Computed values

Compound	Symmetry	System	experimental value	Functional	Computed minimum direct band gap [eV]
AlBAs₂	P-4m2	(001) in-plane biaxial strain of -1%	-	HSE06@PBE	1.401
zinc-blende CdSe	-	-	band gap = 1.7 eV (sphalerite, 300 K, direct)	GW (G0W0 from PBEsol)	1.209